Computed values

At the r2SCAN+rVV10 level, orthorhombic FeMn₂PtNi₄ (Pmmm, #47) (remark: not the ground state; doubtful: it includes the strain energy of another functional's geometry) shows a formation energy of -0.3 eV/atom.
According to optPBE-vdW, orthorhombic TiRh₆Al₅ (Cmmm, #65) has a formation energy of -1.0 eV/atom.
According to GGA-PBEsol, orthorhombic Ba₅Mg (Cmmm, #65) has a formation energy of 0.0 eV/atom.
According to HSE06+D3, C2N2Te (Cmce) (at 3 GPa) has a lattice constant a of 9.031 Å, a lattice constant b of 6.803 Å, a lattice constant c of 12.24 Å, a density of 3.173 g/cm³, a mean distance to the nearest neighbour of 1.338 Å and a shortest distance from Te to its first shell of neighbours of 2.076 Å.
According to r²SCAN, tetragonal NbCo₄Ti₅ (P4/mmm, #123) has a reflectance at 589 nm of 49.84 %, an extinction coefficient at 589 nm of 2.680 and a refractive index at 193 nm of 0.839.
At the HSE level, orthorhombic MnPt₄Zn₃ (Pmmm, #47) shows a magnetic moment of 0.6 μB/atom.
At the DFT-LDA level, orthorhombic TiPtO₄ (Imm2, #44) (remark: doubtful: it includes the strain energy of another functional's geometry) shows an energy relative to the P2/m order of 12.37 meV/atom.
At the OFR2 level, NiCu2Al3 (P4/mmm) (on the lattice of AuCu2Al3) shows a density of states within about 0.2 eV of the Fermi level of 0.308 states/eV per atom.